DFT results

CrNi12In3 (space group P4/mmm); r²SCAN; volume 12.2 Å³ per atom
Ba3Er2Cu2PtO10 (space group C2/m); r²SCAN shifted to the HSE06 gap (remark: 4f levels left out); onset of direct absorption at 1 per μm 3.51 eV; computed onset above band gap 0.05 eV; onset of direct absorption at 10 per μm 3.53 eV; direct absorption at 589 nm 0.00 per μm; efficiency of an ideal solar cell 0.5 μm thick by direct absorption 1.1 %
AlNb4Te4Se4 (space group F-43m); r²SCAN+rVV10; electrons per atom (filled shells, Al 3p) 1.9; electrons per atom (filled shells, Nb 4d) 4.1; band centre from the valence band top (filled shells, Nb 4d) -2.36 eV; electrons per atom (filled shells, Te 5s) 1.7; band centre from the valence band top (filled shells, Te 5s) -11.21 eV; electrons per atom (filled shells, Te 5p) 4.4
hcp erbium metal; r²SCAN (remark: metallic, and in good metals electrons carry most of the heat); bulk over shear modulus 1.39; longitudinal sound speed 3.12 km/s; transverse sound speed 1.89 km/s; mean sound speed 2.09 km/s; Debye temperature 198 K; minimum lattice thermal conductivity 0.39 W/(m K); vs expt.: longitudinal speed of sound 3100 m/s (hexagonal close-packed), transverse speed of sound 1.807 km/s (293 K), Debye temperature 160 K (293 K, calorimetric)
Pa3PuO8 (space group Pm-3m); r²SCAN+U; states at the Fermi level 0.38 per eV per atom
BaSr2GaO4F (space group I4/mcm); r²SCAN + spin-orbit coupling; r2SCAN gap with the coupling 4.79 eV
Cr2NiRh2 (space group C2/m); r²SCAN; unscreened plasma energy of free electrons 2.83 eV; least unscreened plasma energy over polarisations 2.56 eV; lowest plasmon 9.73 eV; plasmonic quality −ε1/ε2 at 633 nm 0.36; sunlight absorbed by an opaque piece 30 %; daylight through a 10 nm film 11 %
Ge(BF4)2 (space group C2/m); r²SCAN+rVV10; electron effective mass 2.10 electron masses
AcGaAlH (space group P3m1); r²SCAN; electron mass (in the ab plane) 0.66 m_e; electron mass (along c) 0.17 m_e
Ba2Pd4GaSb3 (space group P-4m2); r²SCAN; states at the Fermi level per eV per atom of its element (Ba 5d) 0.54; states at the Fermi level per eV per atom of its element (Pd 4d) 0.34; states at the Fermi level per eV per atom of its element (Ga 4s) 0.15; states at the Fermi level per eV per atom of its element (Ga 4p) 0.71; states at the Fermi level per eV per atom of its element (Sb 5s) 0.046; states at the Fermi level per eV per atom of its element (Sb 5p) 0.60
AgNiTiS3 (space group P21/m); r²SCAN; mean Bader basin volume (Ag) 19.5 Å³; mean Bader basin volume (Ni) 11.5 Å³; mean Bader basin volume (Ti) 8.9 Å³; mean Bader basin volume (S) 22.6 Å³
SrCrNiP2 (space group I-4m2); r²SCAN; site moments (Cr) 2.27 μB; site moments (Ni) -0.44 μB; site moments (P) -0.11 μB